Simulation summary

## the transition state of the gas-phase protolysis Nb(OH)3Cl2 + H2O → Nb(OH)4Cl + HCl, singlet path, step 1 of 2
ωB97X-D3(BJ) results
H-Cl distance (bond that the reaction forms): 1.95 Å
H-Cl Mayer bond order (bond that the reaction forms): 0.23

## reactant complex of the gas-phase protolysis MoCp2Cl2 + HCOOH → Mo(HCOO)Cp2Cl + HCl, multiplicity = 1
ωB97X-D3(BJ) results
H-Cl distance (bond that the reaction forms): 2.08 Å
H-Cl Mayer bond order (bond that the reaction forms): 0.18

## TS of the protolysis Ta(CH3)3ClI(g) + HI(g) → Ta(CH3)3I2(g) + HCl(g), singlet-state reaction
ωB97X-D3(BJ) results
H-Cl distance (forming bond): 1.65 Å
H-Cl Mayer bond order (forming bond): 0.33

## transition state of the gas-phase protolysis MoCp2Cl2 + HI → MoCp2ClI + HCl, singlet-state reaction
ωB97X-D3(BJ) results
remark: spin-contaminated
H-Cl distance (forming bond): 1.33 Å
H-Cl Mayer bond order (forming bond): 0.83

## the reactant complex of the gas-phase protolysis Mo(OH)Cl4 + H2O → Mo(OH)2Cl3 + HCl, doublet
ωB97X-D3(BJ) results
H-Cl distance (bond that the reaction forms): 2.62 Å
H-Cl Mayer bond order (bond that the reaction forms): 0.00

## gas-phase reaction WOCl3F + HF → WOCl2F2 + HCl
ωB97X-D3(BJ) results
H-Cl distance (new bond in the second product): 1.28 Å
H-Cl Mayer bond order (new bond in the second product): 0.99

## the reactant complex of the gas-phase protolysis W(OH)2Cl3 + H2O → W(OH)3Cl2 + HCl, doublet
ωB97X-D3(BJ) results
H-Cl distance (bond that the reaction forms): 2.72 Å
H-Cl Mayer bond order (bond that the reaction forms): 0.02

## TS of the protolysis SiCl3OCH3(g) + CH3OH(g) → SiCl2(OCH3)2(g) + HCl(g), singlet-state reaction
ωB97X-D3(BJ) results
H-Cl distance (forming bond): 1.77 Å
H-Cl Mayer bond order (forming bond): 0.31